{"compound": "Ba4TaV3O12", "space_group": "Immm", "method": "r2SCAN meta-GGA", "volume [Å^3/atom]": 13}
{"compound": "AuCrF7", "space_group": "P-1", "method": "r2SCAN+U+rVV10", "calculated VBM–CBM gap [eV]": 1.6}
{"compound": "CaFeN2", "space_group": "I-42d", "method": "r2SCAN meta-GGA", "largest local moment [μB]": 2.41, "magnetization [T]": 0.00, "energy of the lowest non-ferromagnetic order relative to the ferromagnetic state [meV per magnetic atom]": -397}
{"compound": "CuRh2O4", "space_group": "Pnma", "method": "r2SCAN+U", "formation energy [eV/atom]": -0.9}
{"compound": "Li3CoFeS4", "space_group": "P1", "method": "r2SCAN meta-GGA", "bulk modulus B [GPa]": 46}
{"compound": "CuO", "space_group": "Pbcm", "method": "HSE06 hybrid DFT", "HSE06 mean altermagnetic band splitting [eV]": 0.018}
{"compound": "Sc2BiTe(10-11) surface", "space_group": "P6_3/mmc", "method": "r2SCAN meta-GGA", "γ_surf [J/m2]": 0.7}
{"compound": "TaPd2Se4", "space_group": "Pnma", "method": "r2SCAN+rVV10", "calculated density [g/cm^3]": 8.04, "E_hull (compound itself excluded from the hull) [meV atom⁻¹]": 30, "E_coh [eV/atom]": 4.64, "total density of states (TDOS) at EF [per eV per atom]": 0.11}
{"compound": "nickel ferrite", "space_group": "Ima2", "method": "r2SCAN+U", "volume [Å^3/atom]": 11}
{"compound": "CaMnO(SeO3)", "space_group": "P-1", "method": "r2SCAN+U", "largest local moment [μB]": 4.10, "magnetization [T]": 0.00, "energy of the lowest non-ferromagnetic order relative to the ferromagnetic state [meV per magnetic atom]": -90}
{"compound": "TbInSb2", "space_group": "P3m1", "method": "r2SCAN+rVV10", "volume [Å^3/atom]": 33}
{"compound": "NiCo2SnO6", "space_group": "R-3", "method": "r2SCAN+U+rVV10", "volume [Å^3/atom]": 10}
{"compound": "ordered Mg0.5Cd0.5O", "space_group": "R-3m", "method": "r2SCAN meta-GGA", "modulus of rigidity [GPa]": 77, "Young modulus [GPa]": 198}
{"compound": "Bi2Cu2Se5", "space_group": "R-3m", "method": "r2SCAN+rVV10", "volume [Å^3/atom]": 25}
{"compound": "LiInSnP2S", "space_group": "Pca2_1", "system": "gap: HSE06, wavelength: 589, thickness: 500", "method": "r2SCAN with independent particles and HSE06's gap, at 589 nm", "index of refraction at λ = 589 nm (if hν is below the direct bandgap)": 3.06, "refractive-index anisotropy Δn at 589 nm (when below the direct energy gap)": 0.064}
{"compound": "BaSr3Pt5", "space_group": "Cmc2_1", "method": "r2SCAN meta-GGA", "volume [Å^3/atom]": 26}